Formula & Space group & Method & Formation energy [eV/atom] & experimental value \\
\hline
Y$_2$CoGa & #38 & r2SCAN & -0.35 & - \\
YPt2In3 & P6/mmm & r2SCAN & -0.64 & - \\
Y$_4$BS$_3$ & #65 & r2SCAN & -1.88 & - \\
intermetallic URu2Zn & P4/mmm & r2SCAN & -0.38 & - \\
Nb$_6$WAl & #38 & r2SCAN & -0.10 & - \\
Ag$_2$VBr$_6$ & #15 & r²SCAN+U+rVV10 & -0.53 & - \\
SrLaMg$_2$Co & #123 & r2SCAN & 0.00 & - \\
Mn$_3$Pd$_{12}$Te & #123 & r2SCAN & -0.32 & - \\
In$_2$SnTe$_4$ & #111 & r²SCAN+rVV10 & -0.25 & - \\
merwinite (tricalcium magnesium disilicate) & - & r2SCAN & -3.25 & formation enthalpy = -4567.7 kJ/mol (merwinite, 298 K) \\
ZnHf$_6$N$_3$ & #11 & r2SCAN & -1.20 & - \\
Ba$_2$Sr$_3$Zn$_2$ & #65 & r2SCAN & -0.10 & - \\
MgAuGe & #216 & r2SCAN & -0.36 & - \\
Hf$_4$Ge$_2$CN & #164 & r2SCAN & -1.04 & - \\
Tl2Cr2USe6 (thallium chromium uranium selenide) & C2/m & r²SCAN+rVV10 & -0.92 & - \\
HfFeNi$_4$ & #216 & r2SCAN & -0.28 & - \\